{"compound": "ordered CdSe0.5Te0.5", "space_group": "P-6m2", "system": "pressurized to 6 GPa", "method": "PBE", "density of states within about 0.2 eV of the Fermi energy [states/eV per atom]": 0.152, "Fermi-surface average of vF [10⁵ m/s]": 4.210}